Calculated properties

At the r2SCAN meta-GGA level, an O vacancy near the interface of amorphous Al2O3 on amorphous InGa3Zn2O8 (3.9 Å into the amorphous InGa3Zn2O8 from interface 2, at a site bonded to 2 Ga + 1 Zn) (remark: one site in one model; a metastable level in HSE06; the glass itself may hold the carrier; the same calculation in HSE06 missed its lab check) shows a (+1/0) charge transition level above the VBM of amorphous InGa3Zn2O8 of 1.05 eV.

According to transition-state theory on ωB97M-V//r²SCAN+rVV10, the reaction Mo(CO)6 → Mo(CO)5* + CO at a full inhibitor layer of trimethoxy(propyl)silane (bound by Si(nPr)(OMe)3 + H* → SiC5H13O2* + CH4O; 2.8 per nm²), less one molecule per cell, on amorphous SiO2 surface with an OH density of 4.1 nm⁻² (surface cell area 1.45 nm², p = 10 Pa) (remark: not checked against measurements; one patch of a glass that a learned potential made; the slab has a lower form; with estimated vibrations) has a common logarithm of the net per-site reaction rate in s⁻¹ at 150 °C, competition from other reactions ignored of -6.3, a common logarithm of the net per-site reaction rate in s⁻¹ at 250 °C, competition from other reactions ignored of -5.3 and a common logarithm of the net per-site reaction rate in s⁻¹ at 350 °C, competition from other reactions ignored of -4.5.

According to GGA-PBEsol, BaZrO3 perovskite ((001) film, -2% epitaxial strain, I4/mcm structure, pseudocubic cell with a ≤ b) (remark: not checked against measurements) has an a of 4.094 angstrom, a b-axis lattice constant of 4.094 angstrom, a cell length c of 4.240 angstrom, a V/Z of 71.09 Å3 and an average cation–anion–cation bond angle between linked octahedra of 169.1 degrees.

According to RPBE//rev-vdW-DF2, the formation of I* and Si* from SiI* on a CoSi(100) slab whose termination exposes both Co and Si atoms (remark: not checked against measurements) has a reaction energy for separately adsorbed reactants and products of 0.10 eV.

At the r²SCAN on HSE06 geometries level, the H–O complex (H_i–O_i) in A-type La2O3 (charge 0, spin 1/2, about Cs symmetry, nucleus: La with 7 O at 2.29 to 2.96 Å and 1 H at 2.81 Å, 4.1 Å from the atom with the most spin) (remark: this charge is never the stable one; the isotropic part lacks core polarization) shows a ¹³⁹La Fermi contact hyperfine coupling of 78.8 MHz and an axial component T of the ¹³⁹La A-tensor (A∥ = a_iso + 2T) of 26.0 MHz.

According to ωB97M-V/SMD//B3LYP-D4 with no outer waters, aqueous [CdCl4]²⁻ (tetrahedral, singlet) has a Wiberg bond index (WBI) between Cd and Cl of 0.21.

At the r²SCAN + T-matrix and Boltzmann transport level, a Si dopant on a Zn site in zincite (ZnO) (direction-averaged, q = +2, n_def = 1e20 cm⁻³, carrier-phonon scattering not included) (remark: this method missed its lab check on dopants that give free carriers; the defect's scattering is probably a little low) shows a lattice thermal conductivity reduction at 300 K of 29 % and an excess thermal resistivity at 300 K of 8.6 m K/kW.

At the r2SCAN meta-GGA level, As diffusing interstitially in fluorite CaF2 (path: the lowest for long-range travel within one plane, charge -1) (remark: a rival form or path lies close; not checked against measurements) shows a lowest principal value of the elastic dipole difference, saddle point minus orientation-averaged ground state (positive = expansive) of -5.9 eV, an intermediate principal value of the saddle-point elastic dipole tensor relative to the orientation-averaged ground state (positive = expansive) of -0.3 eV and a highest principal value of the activation elastic dipole tensor (saddle point minus orientation-averaged ground state, positive for expansion) of 7.9 eV.

According to B3LYP-D4/C-PCM with no outer waters, [Ce(HO2)2(OH)(H2O)4] in water (roughly square antiprismatic, doublet, ligand bound by 2 O and 1 OH, protonated at O and coordinated O; ligand, in any protonation state: peroxide) has a shortest Ce–O(ligand) bond length of 2.357 angstrom, a longest bond length from Ce to the ligand's O of 2.440 Å, a bond length from Ce to the ligand's OH of 2.644 Å, a Ce–OOH distance of 2.293 angstrom, a d_min(Ce–OH2) of 2.646 angstrom and a longest Ce–O(aqua) distance of 2.717 angstrom.

At the transition-state theory with Eckart tunneling on PBE0-D3(BJ)//ωB97X-D3(BJ) level, the gas-phase ligand exchange ScCp3 + Al(CH3)3 → Sc(CH3)Cp2 + Al(CH3)2Cp (remark: not checked against measurements; overstated, as the saddle lies below the reactants) shows a log₁₀[k∞(100 °C)/(cm³ molec⁻¹ s⁻¹)] of -14.9, a log₁₀[k∞(200 °C)/(cm³ molec⁻¹ s⁻¹)] of -14.8, a log₁₀[k∞(300 °C)/(cm³ molec⁻¹ s⁻¹)] of -14.7 and a log₁₀[k∞(400 °C)/(cm³ molec⁻¹ s⁻¹)] of -14.7.

According to HSE06 on r²SCAN geometries, an In atom (bonded to 6 O; 2.66 Å from the defect) at interstitial H (charge -1; as a hydroxyl; nearest metals In at 2.6 Å, In at 2.7 Å, In at 2.7 Å, In at 2.8 Å and In at 2.9 Å) in amorphous In2O3 (remark: such values missed their lab check, which had only other elements; a learned potential made the glass; it may ionize in a larger cell; metals trap two of the electrons, and in HSE06 such forms are almost never as stable as charge +1) has a ¹¹⁵In quadrupolar coupling constant C_Q of 230 MHz.

According to r²SCAN-D4//ωB97X-D3(BJ), the product complex of the gas-phase ligand exchange Sc(N(CH3)2)3 + AlH3 → ScH(N(CH3)2)2 + AlH2(N(CH3)2) (spin multiplicity 1) (remark: not checked against measurements) has a H − H(separated reactants) at 298 K of -235.5 kJ mol⁻¹.

At the scalar-relativistic r²SCAN level, a neutral Ne atom interacting with a neutral Ir atom in vacuum (lowest-lying state found, unrestricted orbitals) shows a spin-squared expectation value ⟨S²⟩ at 0.25 Å of 0.76, a spin-squared expectation value ⟨S²⟩ at 0.3 Å of 0.76, a spin-squared expectation value ⟨S²⟩ at 0.35 Å of 0.76, a spin-squared expectation value ⟨S²⟩ at 0.4 Å of 0.76, a spin-squared expectation value ⟨S²⟩ at 0.45 Å of 0.76 and a spin-squared expectation value ⟨S²⟩ at 0.5 Å of 0.76.

According to HSE06 hybrid DFT, LuTl3 in Pm-3m (r2SCAN structure) has a specific Sharvin conductance, (001) plane of 0.695 ×10¹⁵ S/m², a specific Sharvin conductance, (110) plane of 0.711 ×10¹⁵ S/m² and a specific Sharvin conductance, (111) plane of 0.696 ×10¹⁵ S/m².

At the r²SCAN+rVV10 level, regular Si-O bond near the a-HfO2/a-SiO2 interface (1.3 Å into the amorphous SiO2 from interface 1, total charge 0, reaction: Si-O + HF → Si-F + H-O) (remark: one path at one site in one model; an end point may not be fully relaxed; not checked against measurements) shows an energy change from the isolated neutral site and gaseous HF to the final state of 0.91 eV.

At the scalar-relativistic MP2 level, a neutral P atom interacting with a neutral Ti atom in vacuum (most stable electronic state found, E = 0 for the dissociated atoms) (remark: not checked against measurements; less sure, as one determinant describes the pair poorly) shows a pair potential V(r) at r = 1.6 Å of 2.301 eV and a pair potential V(r) at r = 2 Å of -1.175 eV.

At the rev-vdW-DF2//r²SCAN+rVV10 level, the reaction CH3SO3* → CH3* + SO2* + O* at a full inhibitor layer of methanesulfonic acid (bound by MeSO3H → CH3SO3* + ½ H2; 6.1 per nm²) on clean W(110) surface (1.48 nm² supercell) (remark: r2SCAN+rVV10 missed its lab check on layers' densities and losses; other bonds change too) shows an activation energy barrier of 1.30 eV and a largest step barrier relative to a minimum on the path of 2.67 eV.

According to r²SCAN+rVV10, H2 adsorbed on Co(0001) precovered with one monolayer of H in threefold fcc hollows (0.84 nm² supercell) (remark: not checked against measurements) has a non-dissociative adsorption energy (negative if bound) of -0.04 eV.

At the r²SCAN-D4//ωB97X-D3(BJ) level, the gas-phase dissociative electron attachment e⁻ + Co(CO)2(NO)(NCMe) → Co(CO)2(NO)⁻ + MeCN (NCMe: acetonitrile) (remark: not checked against measurements) shows an Eth (thermochemical, 0 K) of -0.88 eV.

At the ωB97M-V//PBE0-D3(BJ) level, the gas-phase reaction HfI3 → HfI2 + I (remark: not checked against measurements; spin-contaminated) shows a bond strength as the dissociation enthalpy at T = 298 K of 329.8 kJ mol⁻¹, a Gibbs free energy of reaction at 298 K and 1 bar of 296 kJ mol⁻¹, a Gibbs free energy of reaction at 500 K and 1 bar of 272 kJ mol⁻¹ and a Gibbs free energy of reaction at 700 K and 1 bar of 248 kJ mol⁻¹.

At the ωB97M-V//ωB97X-D3(BJ) level, gaseous CoOBr2 (name: dibromooxocobalt) (remark: not checked against measurements; unsure, as CCSD(T) disagrees) shows an adiabatic ionization potential with rearrangement of the cation of 9.05 eV.

According to B2GP-PLYP-D3(BJ)//ωB97X-D3(BJ), dissociative electron capture by gaseous IrBr(CO) to give Ir(CO)⁻ and atomic bromine (remark: not checked against measurements) has an Eth (thermochemical, 0 K) of 1.28 eV.

According to r²SCAN+rVV10, a 5-atom Ni cluster on Ag(111) (lowest heaped or upright form) has a shortest Ni-Ni distance in the cluster of 2.30 angstrom, a shortest bond length to surface Ag of 2.54 angstrom, a net Bader charge of the cluster of 0.27 e, a net spin magnetization of the cluster by Hirshfeld partitioning of 5.0 μB and a binding energy of the cluster to the surface, relative to the free cluster in the same frozen geometry (positive if bound) of 6.33 eV.

According to r2SCAN meta-GGA, a vacancy of O next to interstitial H in β-Ga2O3 in C2/m (on the O site with 3 Ga neighbours at a mean 1.91 Å, net spin 0 μB at charge +3 and 1 μB at charge +2, in a metastable form at charge +3) (remark: it has rearranged away from the named sites; one charge is never the lowest (negative U); the pair isn't bound at some charges) has a mass-weighted atomic displacement between the relaxed +3 and +2 charge states of 6.97 amu^½ Å and a maximum displacement of any atom between the q = +3 and q = +2 geometries of 0.74 angstrom.